DFT results

compound; space group; case; functional; remark; result
MgCu2SiS2Se2; Fmm2; -; PBEsol; -; enthalpy of formation -0.6 eV per atom
Rb2MgI3Cl; Immm; -; r²SCAN; -; theoretical smallest valence-to-conduction band gap at the same k-point 3.899 eV
Lu3Cu2AgO6; C2/m; -; SevenNet-0 (machine-learned potential); -; "G_VRH 27.47 GPa; Hill-averaged Young's modulus 76.26 GPa; highest Γ-point phonon frequency of the simulation cell 651.8 cm⁻¹; ΔH_mix relative to LuCuO2 (R-3m) and LuAgO2 (R-3m) 15.09 meV/atom; Poisson's ratio (Voigt–Reuss–Hill average) 0.388; longitudinal wave speed cL in a polycrystal 4.364 km/s"
zirconium titanium silicide ZrTiSi2; P21/m; -; MS-PBEl; -; density of electronic states g(E) within roughly 0.2 eV on either side of the Fermi level 0.277 states/eV per atom
Nb-V-Fe compound Nb2V3Fe; R-3m; -; SCAN; -; density of electronic states g(E) within roughly 0.2 eV on either side of the Fermi level 0.846 states/eV per atom
Sr2AsBr; R-3m; +3.6% biaxial strain in (0001), no Poisson relaxation; PBEsol; without LO-TO splitting; maximum zone-center phonon frequency (no LO-TO splitting) 143 cm⁻¹
Co6ZnGaGe4; P6/mmm; -; PBEsol+SOC; -; total magnetic moment per atom 0.1 μ_B/atom
indium gallium aluminum phosphide In2GaAlP4; Pm; -3% strain applied along the [010] axis; HSE06; -; "theoretical smallest valence-to-conduction band gap at the same k-point 1.706 eV; E_strain 7.609 meV/atom; stress along the uniaxial loading direction (positive for tension) -3.567 GPa"
ZnInGaSe2STe; P1; -; HISS; -; theoretical bandgap 2.5 eV
Zr-Nb compound ZrNb3; Fm-3m; -; MACE-MPA-0 (machine-learned potential); -; enthalpy of formation 0.1 eV per atom
Ba2CdBiAs; Cmc21; -; LDA; -; ΔH_mix relative to Ba2CdBi2 (Cmc21) and Ba2CdAs2 (Cmc21) -4.768 meV/atom
W2TiB2; P4/mbm; -; MS1; -; enthalpy of formation -0.5 eV per atom
Sn3SiGe4; Amm2; -; PBEsol; -; enthalpy of formation 0.1 eV per atom
ZrSiC2; P63mc; -; HSE06; -; enthalpy of formation 0.0 eV per atom
Cu2GaBS4; I-4; -; r2SCAN+SOC; doubtful; average electron effective mass 0.40 mₑ
cadmium mercury sulfide CdHgS2; P3m1; -; r2SCAN+SOC; -; V/N 26 Å³ per atom